Calculated properties

wurtzite CdS (#186), point defect Sr_Cd by HSE06 (remark: a further charge may be stable) → only stable charge 0.00 e
monoclinic (P21/c) Hf0.25Zr0.75O2 with Y on 6.25% of the cation sites and compensating vacancies on 1.56% of the O sites, stress-free, one quasi-random Zr23Hf7Y2O63 cell by LDA → shortest edge of the pseudocubic cell 5.113 Å, middle edge of the pseudocubic cell 5.174 Å, longest edge of the pseudocubic cell 5.263 Å
isolated Ag adatom on Zn(0001) by r2SCAN+rVV10 → distance to the nearest Zn atom (at the easiest hop's saddle) 2.54 Å, height above the clean surface's outermost atom (at the easiest hop's saddle) 2.07 Å, Bader charge (at the easiest hop's saddle) -0.16 e, magnitude of its Hirshfeld spin moment (at the easiest hop's saddle) 0.00 μB
polar orthorhombic (Pca21) Hf0.5Zr0.5O2, (101) film at 0% biaxial strain, one quasi-random Hf16Zr16O64 cell, uniform polarization reversal with the polar and spacer layers swapping roles by r2SCAN+rVV10 (remark: another path to the same state is lower) → volume per cation site (at the transition state) 35.36 Å³, calculated band gap (at the transition state) 4.98 eV
α-cristobalite SiO2(101) with 4.9 Q³ silanols/nm², N atom (in C7H12NZr; bonded to 2 C and Zr) of the adsorbed product of the step O-Zr(C5H5)(NMe2)2* → O-ZrH(C5H5)(NMe2)* + MeN=CH2 (earlier: ZrCp(NMe2)3 binds at O-H and loses NMe2 as HNMe2), coverage 0.61 per nm² by r2SCAN ΔSCF on r2SCAN+rVV10 geometries (remark: not checked against measurements; the product may have lower forms) → core-level N 1s binding-energy shift (relative to N bonded to 2 C and Zr in gaseous ZrCp(NMe2)3, a mean over 3 such atoms) 0.82 eV, initial-state part of the N 1s shift (relative to N bonded to 2 C and Zr in gaseous ZrCp(NMe2)3, a mean over 3 such atoms) 1.42 eV, final-state (screening) part of the N 1s shift (relative to N bonded to 2 C and Zr in gaseous ZrCp(NMe2)3, a mean over 3 such atoms) -0.60 eV
splitting of surface-bound SiHCl3 into adsorbed SiCl3 and one hydrogen adatom on the silicon-terminated (112) face of tetragonal MoSi2 precovered with 14.5 fluorine atoms per square nanometer, 1.24 nm² cell by harmonic transition-state theory on RPBE//rev-vdW-DF2 (remark: the layer has a lower arrangement that the search missed; the surface itself rearranges; the layer rearranges into a higher form than its reference, and a lower one may exist; may include a further rebuilding of the surface; may be too fast, as any rise to the separated fragments isn't counted) → log10 of the reaction probability per collision from the gas (300 °C, if the layer doesn't block it) -26.7
a-Ga-Zn-O (cation ratio Ga:Zn = 2:1), Ga atom (bonded to 4 O; 3.74 Å from the defect) at an O vacancy with one H 4.1 Å away (charge -1; as H on metal; the missing O was bonded to 2 Ga and 1 Zn; the metals nearest to the vacant site are Zn at 1.3 Å, Ga at 1.4 Å, Ga at 2.5 Å, Ga at 3.3 Å and Ga at 3.7 Å) by r2SCAN (remark: not checked against measurements; a learned potential made the glass; metals trap two of the electrons; includes a lasting rearrangement of the glass; without the cell's charged background, about 0.2 eV higher per unit of positive charge; with the core hole its sign may differ) → initial-state Ga 1s binding-energy shift (relative to its element's mean in the defect-free film) -0.07 eV, initial-state Ga 1s binding-energy shift (relative to the same atom without the defect) 0.13 eV
clean GaP(110), etch step CF4(g) → CF3 (near the surface, with no covalent bond to it) + F (on 1 Ga) (CF4 breaking its C-F bond), 1.25 nm² cell by transition-state theory on r2SCAN+rVV10 (remark: not checked against measurements; a spin crossing wasn't calculated) → log10 of the rate of crossing the barrier in s⁻¹ (from the gas at 1 Torr, per free site, 25 °C) -26.6, log10 of the rate of crossing the barrier in s⁻¹ (from the gas at 1 Torr, per free site, 250 °C) -13.4, log10 of the rate of crossing the barrier in s⁻¹ (from the gas at 1 Torr, per free site, 600 °C) -6.1, log10 of the rate constant of crossing the barrier in s⁻¹ (from the adsorbed state, 25 °C) -20.0, log10 of the rate constant of crossing the barrier in s⁻¹ (from the adsorbed state, 250 °C) -5.6
FE Hf0.5Zr0.5O2(111) (Pca2_1) between (111)-oriented platinum plates with no voltage across them, 6 cation planes thick, ordered alloy, fcc Pt strained to fit the film, abrupt single-domain model, polarization counted from cubic fluorite, with 1/2 O removed for each outermost cation at its top interface, polarized away from the top interface by PBEsol with a finer k-mesh on r2SCAN+rVV10 geometries (remark: not checked against measurements; an electrode reconstructed in the reference capacitor; includes any change in the interface's reconstruction) → energy change from the stoichiometric interface (relative to O2 at 0 K, uncorrected) 2.28 eV per O removed
Al(C2H5)3 on Al/Rh-terminated RhAl(110) with 9.9 preadsorbed F atoms/nm², 1.01 nm² cell by optB88-vdW//rev-vdW-DF2 (remark: the same calculation in rev-vdW-DF2 missed its lab check on clean surfaces; the surface itself rearranges; the layer rearranges into a lower form than its reference; it may split as it lands; the layer has a lower arrangement that the search missed; the search may have missed a lower arrangement of the layer; may include a further rebuilding of the surface; it binds differently on the clean surface) → change in adsorption energy from the clean surface (positive if weaker) -0.70 eV
Ru(dmpd)2 adsorbed on Ru(10-15) precovered with 5.9 NH per nm², 1.69 nm² cell, dmpd: 2,4-dimethylpentadienyl by RPBE//rev-vdW-DF2 (remark: the same calculation in rev-vdW-DF2 missed its lab check on clean surfaces; the layer rearranges into a higher form than its reference, and a lower one may exist; the search may have missed a lower arrangement of the layer) → adsorption energy (negative if bound) 1.78 eV
HF2⁻ attack on an In(OH)2(H2O)-NHIn(OH)2(H2O) cluster representing InN with In–N bond rupture in aqueous medium, 3 further explicit waters, etchant at 1 mol/L, a path on which the metal first binds the new group by ωB97M-V/SMD//B3LYP-D4 (remark: this method missed its lab check; includes the metal's uptake of water; the metal may hold too few waters; forms with a further bridge, which can be much lower, were left out) → electronic energy of the second transition state relative to the separated reactants (In-F forms) -130.7 kJ/mol
a bilayer of GaSe-type Ga2SSe (S-Ga-Ga-Se from the bottom) on GaSe-type Ga2SSe (Se-Ga-Ga-S from the bottom) in AbbA BaaB stacking, sites lettered from the bottom, anions in capitals by LDA (remark: not checked against measurements) → interlayer spacing between the facing atomic planes 3.031 Å, interlayer shear mode of rigid layers 14.9 cm-1, interlayer breathing mode of rigid layers 28.2 cm-1
β-Si3N4(0001) covered with NH2 (6.0 nm⁻²) and NH (6.0 nm⁻²), band of the symmetric N-H stretch of weakly hydrogen-bonded NH2 bonded to Si (3 modes per cell) at the reacting site before the step N-H* + RuCp2 → N-Ru(C5H5)* + CpH, 1.5 nm² cell by PBEsol → mean length of the stretching bonds 1.023 Å
freestanding (011)-oriented nonpolar Pbcn ZrO2 thin film with a thickness of 12 cation layers, indexed on a 5.0 × 5.6 × 5.2 Å cell, bare by one-shot HSE06 on r2SCAN+rVV10 orbitals and geometries (remark: this method missed its lab check; the Pbcn crystal isn't quite a minimum; it may have no barrier to the lower form; only metastable; the k-mesh can miss a band edge) → ionisation energy (from the bulk band edge, mean of both faces) 7.64 eV
the gas-phase protolysis RuH2Cl2 + H2 → RuH3Cl + HCl by PBE0-D3(BJ) on a saddle from the learned potential OrbMol-v2 (remark: not checked against measurements; DFT didn't confirm this saddle) → transition-state electronic energy relative to the separated reactants (triplet path) 174.3 kJ/mol
gaseous AlBr3(NCMe), name: (acetonitrile)tribromoaluminium by binary-encounter-Bethe (BEB) theory on Hartree-Fock orbitals with an ωB97M-V threshold (remark: this method missed its lab check) → peak total electron-impact ionization cross section 20.5 Å²
hafnon (HfSiO4), La_Hf–V_O center, charge -1 by r2SCAN (remark: the vacancy's electrons may be shared out unevenly) → Bader charge of O (one atom 2.3 Å from the defect's centre) -1.50 e, Bader charge of Si (one atom 2.4 Å from the defect's centre) 1.87 e, Bader charge of O (mean over 2 atoms 2.5 Å from the defect's centre) -1.50 e, Bader charge of O (mean over 2 atoms 2.6 Å from the defect's centre) -1.49 e, Bader charge of Hf (one atom 2.9 Å from the defect's centre) 2.63 e, Bader charge of Si (one atom 3.0 Å from the defect's centre) 3.19 e
a-In–Ga–Zn–O with cation ratio In:Ga:Zn = 3:2:1, Ga atom (bonded to 5 O; 2.40 Å from the defect) at interstitial H (charge +1; as a hydroxyl; nearest metals Ga at 2.4 Å, Zn at 2.4 Å, Zn at 2.6 Å, In at 2.6 Å and In at 2.7 Å) by r2SCAN (remark: such values missed their lab check; a learned potential made the glass) → quadrupole coupling C_Q of ⁷¹Ga 22.0 MHz, field-gradient asymmetry η 0.67
TiSi2 (#63), vacancy-assisted Rh migration, on Si's site, paired with a vacancy of Si, axes a < c < b by r2SCAN → Bader charge of Rh (at the transition state) -0.75 e, magnetic moment of Rh (at the transition state) 0 μB, relaxation volume (at the transition state) -4.4 Å³, shortest Rh-Si distance (at the transition state) 2.58 Å, shortest Rh-Ti distance (at the transition state) 2.59 Å
clean TiN(100), surface N atom (bonded to 5 Ti, and to Ta of the adsorbate; 0.1 Å above the adsorbate-free surface's top heavy atom) beside the adsorbed product of the step Ta(NtBu)(NEt2)3 → Ta(NtBu)(NEt2)2* + NEt2*, coverage 0.86 per nm² by r2SCAN ΔSCF on r2SCAN+rVV10 geometries (remark: its lab check passed, but had no case like this; the product may have lower forms) → core-level N 1s binding energy (from the Fermi level, calibrated to one measured line) 397.77 eV, core-level N 1s binding-energy shift (relative to the substrate's own line) 0.55 eV, initial-state part of the N 1s shift (relative to the substrate's own line) 0.48 eV, final-state (screening) part of the N 1s shift (relative to the substrate's own line) 0.07 eV
2H-WSe2 (P63/mmc), interstitial H, net spin 0 μB at charge +1 and 1 μB at charge 0 by HSE06 (remark: from an extrapolated curve; such values missed their lab check) → relaxation energy (charge 0, from the geometry of charge +1) 0.20 eV, Huang Rhys factor (charge 0, from the geometry of charge +1) 16
third intermediate in the aqueous cleavage of the B-O bond of B(OH)2-OSi(OH)3 (a cluster model of borosilicate glass) by HF, 1 further explicit water, etchant at 1 mol/L, associative path; at this point: adduct by ωB97M-V/SMD//B3LYP-D4 → B-O Wiberg bond order (bond to the leaving group) 0.48, intrinsic atomic orbital charge on the central B 0.98 e, intrinsic atomic orbital charge on the leaving O -0.79 e, B-F Wiberg bond order (new bond) 0.74
wurtzite AlN (#186), C_N–Ga_Al center, in its lowest form at each charge by HSE06 (remark: not checked against measurements) → change in formation energy at a hydrostatic volume change of -1.5% (charge 0) 113 meV, change in formation energy at a hydrostatic volume change of +1.5% (charge 0) -111 meV, change in formation energy at -2% biaxial strain in the (001) plane (charge 0) 255 meV, change in formation energy at +2% biaxial strain in the (001) plane (charge 0) -311 meV, change in formation energy at -1% strain under uniaxial stress along [100] in the most favourable orientation (charge 0) 46 meV, change in formation energy at +1% strain under uniaxial stress along [100] in the most favourable orientation (charge 0) -63 meV